{"formula": "Si", "case": "(Zn_Si + Pt_Si) complex, charge -1, spin 1/2, about Cs symmetry, nucleus: Si with 4 Si at 2.35 to 2.36 Å, 3.92 Å from the atom with the most spin, mean of 2 alike", "xc": "DD-PBE0 on HSE06 geometries", "remark": "sensitive to the k-mesh; rough, as it's sensitive to the k-mesh; the isotropic part lacks core polarization", "isotropic ²⁹Si hyperfine coupling a [MHz]": -23.0, "axial ²⁹Si hyperfine coupling b (A∥ = a + 2b) [MHz]": -3.65}
{"formula": "4H-SiC", "case": "(Cl_C + As_Si) complex, 4H polytype, charge +1, spin 1/2, on the hexagonal site of C and the hexagonal site of Si, about Cs symmetry, nucleus: Si with 4 C at 1.89 to 1.90 Å, 2.65 Å from the atom with the most spin", "xc": "HSE06", "remark": "the isotropic part lacks core polarization", "isotropic ²⁹Si hyperfine coupling a [MHz]": 0.06, "axial ²⁹Si hyperfine coupling b (A∥ = a + 2b) [MHz]": -1.42}